| crystal | space group | case | functional | remark | result |
|---|---|---|---|---|---|
| clean (001) face of ZrO2 in the monoclinic phase | - | surface O atom (bonded to 4 Zr; 2.0 Å below the surface's top heavy atom; one of 4 alike) | r2SCAN ΔSCF on r2SCAN+rVV10 geometries | its lab check passed, but had no case like this; the surface is metastable, as it has a lower form | core-level O 1s binding energy (from the vacuum level, calibrated to one measured line) 535.97 eV; core-level O 1s binding-energy shift (relative to the substrate's own line) 0.29 eV; initial-state part of the O 1s shift (relative to the substrate's own line) 0.19 eV; final-state (screening) part of the O 1s shift (relative to the substrate's own line) 0.10 eV |
| a-Ta2O5 with an OH site density of 4.7 sites/nm² | - | bis(ethylcyclopentadienyl)ruthenium adsorbed on a full inhibitor layer of ethanol (bound by EtOH + OH* → C2H5O* + H2O; 4.7 per nm²), 1.27 nm² periodic slab model | transition-state theory on rev-vdW-DF2//r2SCAN+rVV10 | not checked against measurements; one patch of a glass that a learned potential made; the slab has a lower form; with estimated vibrations | log10 of the rate constant of molecular desorption in s⁻¹ (150 °C) 12.9 |
| Ge | Fd-3m | cleavage through a sheet of interstitial H in the (111) plane, 14.31 H per nm² or 2 per primitive cell of the plane, neutral cell, cut between atomic planes 2.46 Å apart | r2SCAN meta-GGA | the guests by themselves already part the crystal | traction (at a rigid opening of 0.25 Å) -0.26 GPa; traction (at a rigid opening of 0.45 Å) 0.00 GPa; traction (at a rigid opening of 0.65 Å) 0.04 GPa; traction (at a rigid opening of 0.9 Å) 0.20 GPa; traction (at a rigid opening of 1.08 Å) 0.19 GPa; traction (at a rigid opening of 1.4 Å) 0.16 GPa |
| gas-phase reaction Sn(OiPr)2 → Sn(OH)(OiPr) + propene | - | - | r2SCAN-D4//PBE0-D3(BJ) | not checked against measurements | activation enthalpy at 298 K (one step) 233.1 kJ/mol |